{"compound": "WSrBa₂O₆", "space_group": "C2/m", "system": "substitutional P on the O site (5-fold site), 1/24 substitution", "method": "DFT (PBEsol)", "total magnetic moment per cell [Bohr magnetons]": 1, "maximum local spin moment [Bohr magnetons]": 0.453}
{"compound": "rock-salt SnSe", "system": "substitutional Co on the Sn site, 1/16 substitution", "method": "DFT (PBEsol)", "remark": "doubtful: the moment doesn't fit the electron count, so bands are partly filled on this k-mesh", "total magnetic moment per cell [Bohr magnetons]": 2.736, "maximum local spin moment [Bohr magnetons]": 1.930}